Simulation summary

Within r2SCAN meta-GGA, an O atom (bonded to 3 In; 2.98 Å from the defect) at interstitial H (charge -1; as a hydroxyl; nearest metals In at 2.5 Å, In at 2.5 Å, In at 2.8 Å, In at 3.0 Å and In at 3.1 Å) in amorphous oxide of In and Ga in the atomic ratio 3:1 (remark: not checked against measurements; a learned potential made the glass; it may ionize in a larger cell; metals trap two of the electrons, and in HSE06 such forms are almost never as stable as charge +1; includes a lasting rearrangement of the glass; without the cell's charged background, about 0.2 eV higher per unit of positive charge; with the core hole its sign may differ) is found to have an initial-state O 1s binding-energy shift (relative to its element's mean in the defect-free film) of -0.49 eV and an initial-state O 1s binding-energy shift (relative to the same atom without the defect) of 0.04 eV. An O atom (bonded to 4 Zn; 2.72 Å from the defect) at interstitial H (charge -1; as H on metal; nearest metals Zn at 1.7 Å, Zn at 1.7 Å, Zn at 1.8 Å, Zn at 2.8 Å and In at 3.2 Å) in amorphous oxide of In and Zn in the atomic ratio 1:2 was studied in r2SCAN meta-GGA (remark: not checked against measurements; a learned potential made the glass; it may ionize in a larger cell; usually not the lowest form at this charge; without the cell's charged background, about 0.2 eV higher per unit of positive charge; with the core hole its sign may differ), where its initial-state O 1s binding-energy shift (relative to its element's mean in the defect-free film) equals -0.01 eV and its initial-state O 1s binding-energy shift (relative to the same atom without the defect) equals -0.39 eV.